| Formula | Symmetry | System | Functional | Remark | Result | expt. |
|---|---|---|---|---|---|---|
| Rb2HOBr (010) | P21/m | 8.8 Å film | HSE06 | - | theoretical Eg 4.59 eV | - |
| La2TiRh4Si3 | C222 | - | rev-vdW-DF2 | - | electronic density of states near the Fermi level (within about 0.4 eV) 0.678 states/eV per atom | - |
| PdAuCuSn4 | P2/m | - | PET-MAD-S 1.6 (machine-learned potential) | - | aggregate shear-wave velocity VS 1.668 km s⁻¹; Debye temperature derived from elastic moduli 200.2 K | - |
| BaCuAsS4 | I-4 | - | r2SCAN+D3(BJ)-ATM | - | theoretical maximum bandgap in the neighbourhood of the Fermi energy 1.308 eV; theoretical HOMO-LUMO energy gap ΔEHL 1.308 eV | - |
| Mg2ZnN2 (100) | I4/mmm | 4.7 Å film | PET-OMAD-S (machine-learned potential) | - | surface energy 1.78 J m⁻² | - |
| SnZnSe2 | P63mc | neutral selenium-site vacancy (next to 3 Sn), 32-atom cell, from the pure elements | HSE06+D3(BJ) | doubtful: it includes the strain energy of another functional's geometry | E_f 1.92 eV | - |
| Cd2SSe | P3m1 | - | vdW-DF-cx | - | theoretical smallest direct gap 0.642 eV | - |
| Sr3AlO4F | I4/mcm | - | r2SCAN | - | lattice parameter a 6.765 Å; lattice parameter c 11.17 Å | a = 6.782, c = 11.144 Å |
| Fe3Pd5 | P4/mmm | (110) surface, 7.6 Å film | HSEsol | - | net magnetization 1.49 μB/atom | - |
| Mo3VTe8 | Pmm2 | neutral tellurium-site vacancy (site 3 of 4), 24-atom cell, from the pure elements | MACE-MPA-0 (machine-learned potential) | doubtful: it includes the strain energy of another functional's geometry | E_f 1.65 eV | - |
| TiCoP (001) | Pnma | 6.8 Å film | r2SCAN | - | ⟨dNN⟩ 2.309 Å; vertical distance between the film's topmost and bottommost nuclei 5.598 Å; separation of the closest pair of atoms 2.173 Å | - |
| VSn3SSe7 | Cm | - | HSE03 | - | maximum site-projected spin moment 1.472 μB | - |
| TaIr3 (0001) | R-3m | 17.8 Å film | PBEsol | - | surface energy 2.96 J m⁻² | - |
| double perovskite Sr2LuBiO6 | - | yttrium incorporated on the lutetium sublattice, 1 in 4 | OFR2 | doubtful: it includes the strain energy of another functional's geometry | energy of substitution -0.02 eV | - |
| CdSiN2 (110) | I-42d | 6.7 Å film | HSE06 | - | E_vac − E_CBM 3.60 eV | - |
| EuHg3 (0001) | P63/mmc | 5.0 Å film | PBEsol | not the ground state | surface energy 0.62 J m⁻² | - |
| La3Pt4Zn4 | C2/m | cadmium incorporated on the zinc sublattice, 1 in 12 | N12 | doubtful: it includes the strain energy of another functional's geometry | energy of substitution 0.40 eV | - |
| Zn4S2SeTe | P-4m2 | - | r2SCAN0 | - | theoretical maximum bandgap in the neighbourhood of the Fermi energy 2.940 eV; theoretical HOMO-LUMO energy gap ΔEHL 2.940 eV | - |
| RuNi4Ga5 (110) | P4/mmm | 4.2 Å film | MACE-MPA-0 (machine-learned potential) | - | surface energy 1.16 J m⁻² | - |
| Na3Cu3P2Se2S6 | P1 | - | r2SCAN | doubtful | hole effective mass mh* harmonically averaged over directions 1.121 m0 | - |
| D1a WNi4 (101) | - | 11.9 Å film | r2SCAN | - | electron work function 4.76 eV | - |
| Sr3Pt7Au2 | C2/m | - | HISS | - | electronic density of states near the Fermi level (within about 0.4 eV) 0.393 states/eV per atom | - |
| Y3ScC2Se2 (11-20) | P3m1 | 5.5 Å film | HISS | - | theoretical Eg 1.16 eV | - |
| NbFeNiGa (100) | I-4m2 | 7.7 Å film | mBEEF | - | electronic density of states near the Fermi level (within about 0.2 eV) 0.908 states/eV per atom | - |
| Pb3CdSn2S6 | P-1 | - | TPSSh | doubtful: the k-points may have missed a band edge, or a crossing of bands | theoretical maximum bandgap in the neighbourhood of the Fermi energy 0.698 eV; theoretical HOMO-LUMO energy gap ΔEHL 0.698 eV | - |
| LaAuAs (11-20) | P63/mmc | 8.8 Å film | SevenNet-l3i5 (machine-learned potential) | - | surface energy 0.62 J m⁻² | - |
| CaPb4S5 (100) | Immm | 8.3 Å film | PET-OMat-S (machine-learned potential) | - | surface energy 0.36 J m⁻² | - |
| PtIn5 | Fmmm | - | r2SCAN | - | electronic density of states near the Fermi level (within about 0.4 eV) 0.226 states/eV per atom | - |
| PtCu (110) | Pmc21 | 11.4 Å film | CHGNet 0.3.0 (machine-learned potential) | - | surface energy 1.25 J m⁻² | - |
| Hf2Ta3VC6 | C2/m | neutral carbon-site vacancy (next to 3 Hf and 3 Ta), 36-atom cell | HSE06 | - | electronic density of states near the Fermi level (within about 0.4 eV) 0.234 states/eV per atom | - |
| RaB2SnO6 | R-3 | neutral tin-site vacancy, 40-atom cell | PBEsol | - | total magnetic moment per cell 4 μB; maximum site-projected spin moment 0.319 μB | - |
| AuCu5Zn2 | Pbam | neutral copper-site vacancy (site 2 of 3), 32-atom cell | BLYP | - | electronic density of states near the Fermi level (within about 0.4 eV) 0.278 states/eV per atom | - |